Computed values

## (Ga, F)-codoped ZrO<sub>2</sub> in the antipolar Pbca structure (3.12% cation and 1.56% anion substitution, respectively), stress-free, one quasi-random Zr31GaO63F cell
r2SCAN results
remark: not checked against measurements
min(a<sub>pc</sub>, b<sub>pc</sub>, c<sub>pc</sub>): 5.041 Å
pseudocubic lattice parameter b<sub>pc</sub>, with a<sub>pc</sub> ≤ b<sub>pc</sub> ≤ c<sub>pc</sub>: 5.096 Å
largest of the three pseudocubic cell lengths: 5.264 Å

## the reaction CH3CH2CH2CH3* → CH3CH2CH2CH2* + H* on Si-terminated C54-TiSi2(111)
harmonic transition-state theory on r²SCAN+rVV10//rev-vdW-DF2 results
remark: the same calculation in rev-vdW-DF2 missed its lab check on barriers
log10(k<sub>1</sub>/s⁻¹), forward step, T = 200 °C: -3.2
log10(k<sub>1</sub>/s⁻¹), forward step, T = 300 °C: -0.7
log10(k<sub>1</sub>/s⁻¹), forward step, T = 400 °C: 1.1
log10(k<sub>rev</sub>/s⁻¹) at 300 °C, per site at unit coverages: 0.7
log10 of the probability of reaction per surface impingement from the gas at 300 °C: -13.1

## amorphous In-Ga-Zn oxide (In:Ga:Zn = 2:1:1), O atom (bonded to 3 In and 1 Zn; 3.26 Å from the defect) at interstitial H (charge -1; as a hydroxyl; nearest metals Zn at 2.1 Å, Zn at 2.3 Å, Ga at 2.3 Å, In at 2.7 Å and In at 3.0 Å)
r2SCAN results
remark: such values missed their lab check; a learned potential made the glass; it may ionize in a larger cell; metals trap two of the electrons, and in HSE06 such forms are almost never as stable as charge +1
electric quadrupole coupling constant C_Q of the O-17 nucleus: 3.69 MHz
asymmetry η<sub>Q</sub> of the quadrupole coupling tensor: 0.72

## bare TiN(100) slab, MoO2Cl2 adsorbed on a full inhibitor layer of butyltrihydroxysilane (bound by Si(nBu)(OH)3 → SiC4H11O3* + ½ H2; 5.6 per nm²), 1.78 nm² cell
r²SCAN+rVV10 results
remark: not checked against measurements
non-dissociative adsorption energy (negative if bound): -0.39 eV